Simulation summary

formula & symmetry & functional & incompressibility [GPa] \\
\hline
BaMgAgGa & R3m & PET-OMat-S (machine-learned potential) & 34 \\